Computed values

HSE06 hybrid DFT predicts that the HfO8W2 (0001) surface in P-3m1, No. 164 (top layer O, then W, from the bulk band edges) has an ionization energy of 10.20 eV.

DD-RSH-CAM gives Te on Ge's site in Ge3TeSe2 in P3m1 (site 1b at 1/3 2/3 0.32) (remark: further charges may be stable) a transition level above valence band (+2/0) of 0.28 eV and a transition level below conduction band (+2/0) of 0.27 eV.

r2SCAN with HSE06 band edges predicts that AgMnO4 in P21/c, No. 14 has a p type limit above valence band of 0.56 eV and a n type limit below conduction band of -0.74 eV.

DD-RSH-CAM predicts that N on C's site in Be2C in Fm-3m has a transition level above valence band (+1/0) of 2.05 eV and a transition level below conduction band (+1/0) of 0.02 eV.

r2SCAN with HSE06 band edges predicts that O vacancy in TaON in C2/m (site 4i at 0.14 0 0.51, in the growth that favours it most) has a formation energy with Fermi level at valence band top (charge +2) of -3.39 eV.

r2SCAN with HSE06 band edges predicts that fluorine on the oxygen site in O12P4RbTm in P21/c, No. 14 (site 4e at 0.37 0.03 0.34, in the growth that favours it most) has a formation energy with Fermi level in mid gap of 1.01 eV.

r2SCAN+rVV10 predicts that hole self-trapping in C7H10Al3FNO12P3 in P-1, No. 2 has a trapping energy of 1.27 eV, a level above valence band of 2.82 eV, a distortion energy of 1.55 eV and a hopping barrier of 0.58 eV.

r2SCAN with HSE06 band edges gives a hydrogen interstitial in Mg2O7V2 in P-1, No. 2 (remark: further charges may be stable) a transition level above valence band (+1/0) of 2.88 eV and a transition level below conduction band (+1/0) of 1.44 eV.

r2SCAN meta-GGA predicts that a dilute Ni solute in W7Mo in Im-3m (remark: it replaces Mo; with a chemical potential of -0.02 eV for the replaced atom) has a heat of solution from its element of 1.21 eV.

r2SCAN+rVV10 gives a neutral Br vacancy in ScOBr in Pmmn (Br-rich) a formation energy of 3.87 eV.

r2SCAN with HSE06 band edges gives interstitial tantalum in Bi4O11Ta2 in P-1, No. 2 (remark: further charges may be stable) a transition level above valence band (+5/+4) of 2.46 eV, a transition level below conduction band (+5/+4) of 1.59 eV, a transition level above valence band (+4/+3) of 2.53 eV, a transition level below conduction band (+4/+3) of 1.52 eV, a transition level above valence band (+3/+1) of 3.15 eV and a transition level below conduction band (+3/+1) of 0.91 eV.

r2SCAN+rVV10 predicts that BrClOOs in Imm2, No. 44 has a layer spacing in the crystal of 5.72 Å and a shortest contact between layers of 3.58 Å.

r2SCAN with HSE06 band edges predicts that interstitial gallium in α-quartz-type AsGaO4 (remark: further charges may be stable) has a transition level above valence band (+3/+2) of 3.02 eV, a transition level below conduction band (+3/+2) of 2.39 eV, a transition level above valence band (+2/+1) of 3.14 eV, a transition level below conduction band (+2/+1) of 2.27 eV, a transition level above valence band (+1/0) of 5.25 eV and a transition level below conduction band (+1/0) of 0.16 eV.

r2SCAN meta-GGA predicts that beryllium on the aluminum site neighboring a vacant aluminum site in AlAs (remark: Be_Al–v_Al can rearrange into a lower defect; v_Al can rearrange into a lower defect) has a binding energy (positive if they attract) (Be_Al(-1) + v_Al(-1) → Be_Al–v_Al(-2)) of -0.18 eV, a binding energy (positive if they attract) (Be_Al(-1) + v_Al(-2) → Be_Al–v_Al(-3)) of -0.45 eV and a binding energy (positive if they attract) (Be_Al(-1) + v_Al(-3) → Be_Al–v_Al(-4)) of -1.11 eV.

r2SCAN with HSE06 band edges predicts that nitrogen on the oxygen site in β-C2O4Zn (site 4e at 0.2 0.2 0.82) (remark: further charges may be stable) has an emission width at 300 K (electron capture at charge 0) of 0.72 eV.

r2SCAN meta-GGA predicts that a neutral vacant oxygen site in α-O6SrTa2 (site 8d at 0.02 0.53 0.28, O-rich) has a unrelaxed formation energy of 6.56 eV and a change of net moment of 0.0 μB.